Computed values

Within TASK, hydrogen interstitial close to the amorphous Al$_{2}$O$_{3}$/amorphous Si$_{3}$N$_{4}$ interface (2.3 Å into the amorphous Si3N4 from interface 2, bonded to 1 N at charge +1, bonded to 1 Al + 1 Si at charge -1) (remark: one site in one model; its depth differs with its charge; the same calculation in HSE06 missed its lab check) is found to have an E(+1/-1) − E$_{V}$, with E$_{V}$ of amorphous Si$_{3}$N$_{4}$ of 1.36 eV.